First-principles data

At the r2SCAN+rVV10 level, Cmcm ScGe(111) on Cmcm ScSi(111) shows a work of separation per unit area of 2.73 J/m^2, a shortest interatomic distance across the interface of 2.50 angstrom and a contact potential difference of 0.0499 eV. At the r2SCAN+rVV10 with HSE06 band edges level, a monoclinic ZrO2(110)/trigonal Te(10-10) junction shows a valence band offset (film relative to the substrate) of -2.50 eV and a conduction band offset (film relative to the substrate) of 2.29 eV. According to r2SCAN+rVV10 with HSE06 band edges, fcc Au(111) on a cubic TbNiSb(110) substrate (remark: this method failed a lab check: a barrier's change between two metals on one substrate; 4f levels left out) has a Schottky barrier to the conduction band of 0.246 eV and a Schottky barrier to the valence band of 0.202 eV. According to r2SCAN+rVV10 with HSE06 band edges, a marcasite-type OsSb2(010)/cubic Si(111) junction has a valence band offset (film relative to the substrate) of -0.392 eV and a conduction band offset (film relative to the substrate) of -0.623 eV.